Computed values

O6 Sn1 Sr2 Zr1 in I4/m, uniaxial strain ∥ [001]: +0.8% / LDA (VWN) / theoretical band gap 3.99 eV
C8 Si7 Sn1 in P3m1 / PET-MAD-S 1.6 (machine-learned potential) / lowest optical phonon at the zone centre (negative if imaginary) 78.13 cm⁻¹